Computed values

With r2SCAN, we obtain for Sc2Hf5Zr5 (#12) an absorption of a small sphere in water (400 to 700 nm) of 18 μm²/μm³ and an absorption of a small sphere in water (700 to 1350 nm) of 4.9 μm²/μm³.
With r2SCAN, we obtain for RhPdSn2 (#26) an absorption of a small sphere in water (400 to 700 nm) of 14 μm²/μm³ and an absorption of a small sphere in water (700 to 1350 nm) of 4.5 μm²/μm³.
Calculations on Ba2SrIn3 (#65) with r2SCAN yield an absorption of a small sphere in water (400 to 700 nm) of 30 μm²/μm³ and an absorption of a small sphere in water (700 to 1350 nm) of 7.3 μm²/μm³.
Calculations on Hf10Sn7 (P-31m) with r2SCAN yield an absorption of a small sphere in water (400 to 700 nm) of 14 μm²/μm³ and an absorption of a small sphere in water (700 to 1350 nm) of 5.6 μm²/μm³.